First-principles data

## a-InGaZnO4 cooled at a rate of 270 × 10¹² K/s, O atom (neighbours Zn at 1.92 Å (which has 4 O), Zn at 2.03 Å (4 O), In at 2.09 Å (6 O), In at 2.28 Å (6 O); 1.77 Å from the defect) at an O vacancy (charge +2; the missing O was bonded to 1 In, 1 Ga and 2 Zn; nearest metals Zn at 1.6 Å, In at 2.3 Å, Zn at 2.3 Å, Ga at 2.7 Å and In at 3.4 Å)
HSE06 on r²SCAN geometries results
remark: such values missed their lab check; a learned potential made the glass; the sign means little, as η is near 1
electric quadrupole coupling constant C_Q of the O-17 nucleus: -2.06 MHz
asymmetry parameter η of the electric field gradient tensor: 0.90